[r2SCAN] monoclinic BaIn2ZrF8 in P2/m: electron density of states mass = 0.82 m_e, effective density of conduction states at 300 K = 1.9e+19 per cm³, distance to the next conduction band = 0.92 eV, hole mass = 1.6 m_e, hole density of states mass = 1.9 m_e, effective density of valence states at 300 K = 6.5e+19 per cm³
[r²SCAN+U] NaUGeO5 in C2/c: quadrupole coupling size (Ge) = 9.47 MHz, highest NQR line (Ge) = 1.47 MHz
[r²SCAN+rVV10] monoclinic K2SiSeS2 in C2/m: mean electron mass = 0.85 m_e
[r²SCAN+rVV10] Ag2BeBr4 in I-42m: distance to the next valence band = 0.00 eV
[r2SCAN] tetragonal ZnGa5Al in P4/mmm: resistivity times mean free path along worst axis = 10.2 ×10⁻¹⁶ Ω m²
[r2SCAN] trigonal EuMg2OsH8 in P-3m1: volume = 10.1 Å³/atom
[r2SCAN] tetragonal Nb2Co2Au in P4/mbm: quadrupole coupling size (Co) = 47.4 MHz, highest NQR line (Co) = 10.2 MHz
[r2SCAN] tetragonal V2AuGa in P4/nmm: mean Bader basin volume (V) = 12.2 Å³, mean Bader basin volume (Au) = 19.9 Å³, mean Bader basin volume (Ga) = 16.9 Å³
[r2SCAN] tetragonal CuSn4 in P4/mmm: mean Bader basin volume (Cu) = 15.3 Å³, mean Bader basin volume (Sn) = 27.3 Å³
[r2SCAN] monoclinic Ti2Ta2Mo in C2/m: resistivity times mean free path along worst axis = 12.9 ×10⁻¹⁶ Ω m²
[HSE06] tetragonal Rb2OsCl6 in I4/mmm: theoretical least direct gap = 1.57 eV
[GW (G₀W₀@r²SCAN)] hexagonal LiMnO4·3H2O in P6_3mc: theoretical least direct gap = 4.90 eV, quasiparticle weight at valence top = 0.72, quasiparticle weight at conduction bottom = 0.73
[r2SCAN] orthorhombic ZrFe5Ga7 in Imm2: resistivity times mean free path along worst axis = 21.5 ×10⁻¹⁶ Ω m², spin polarisation of current = 50 %
[HSE06] trigonal K3Ag(SO4)2 in P-3m1: theoretical band gap = 5.57 eV
[r2SCAN] SrRuO3 in Cmmm: elastic constant (C44) = 57.2 GPa, elastic constant (C55) = 65.3 GPa, elastic constant (C66) = 35.5 GPa
[r2SCAN] orthorhombic LiAgPd2F8 in Cmmm: electron mass (along a) = 0.96 m_e, electron mass (along b) = 3.5 m_e, electron mass (along c) = 4.5 m_e
[r2SCAN] monoclinic Sc3Zn2Al4 in C2/m: volume = 17.9 Å³/atom
[r2SCAN] BaCuAgSn2 in I-4m2: unscreened plasma energy of free electrons = 5.15 eV, least unscreened plasma energy over polarisations = 4.76 eV, lowest plasmon = 11.59 eV, sunlight absorbed by an opaque piece = 46 %, daylight through a 10 nm film = 31 %, width of hyperbolic range = 0.00 eV
[r2SCAN] tetragonal LaIrGa5 in P4/mmm: volume = 19.5 Å³/atom
[r2SCAN] MgCo4In6 in I-42m: mean Bader basin volume (Mg) = 8.7 Å³, mean Bader basin volume (Co) = 15.3 Å³, mean Bader basin volume (In) = 24.0 Å³
[r²SCAN+U] škáchaite (CaCo(CO3)2): electron mass (in the ab plane) = 7.8 m_e, electron mass (along c) = 10 m_e
[r²SCAN+rVV10] monoclinic Ca3NBr3 in P2_1/m: volume = 24.3 Å³/atom
[r2SCAN] monoclinic CaScAg6 in C2/m: interband ε2 (3 eV) = 8.3, interband ε2 (5 eV) = 5.7
[r²SCAN+rVV10] triclinic C6H4Cl5NSTe2 in P-1: energy above hull = 222 meV/atom, cohesive energy = 4.16 eV/atom, density = 2.76 g/cm³, formation energy with spin-orbit coupling = -0.211 eV/atom